First-principles data

Calculations on a (0001)-oriented slab of vanadium (approximately 11 Å thick) with LDA yield a work function Φ of 4.12 eV.
With HISS, we obtain for a monoclinic Ni7Zn3(010) slab (C2/m) (3.6 Å thick layer) (remark: doubtful) a work function Φ of 3.97 eV.
With LDA, we obtain for a monoclinic Ag3Sn4(001) slab (C2/m) (16.6 Å thick layer) a work function Φ of 4.47 eV.
Calculations on the (001) surface of ZrNiSi (P4/nmm) (19.0 Å film) with r²SCAN+rVV10 yield a work function Φ of 3.10 eV.
Calculations on an orthorhombic IrPTe(100) slab (Pmn21) (9.6 Å thick layer) with r2SCAN yield a work function Φ of 4.90 eV.
With MS1, we obtain for a (100) film of Ti2RuSi2 (about 9 Å thick (on the ordered crystal's own axes), with Ta for the outermost Ti) a work function Φ of 4.35 eV.
With mBEEF, we obtain for a trigonal LiZrSe2(11-20) slab (P-3m1) (11.0 Å thick layer) a work function Φ of 4.45 eV.
Calculations on a tetragonal Hf5Rh4Zn(101) slab (P4/mmm) (12.9 Å thick layer) with r2SCAN yield a work function Φ of 4.15 eV.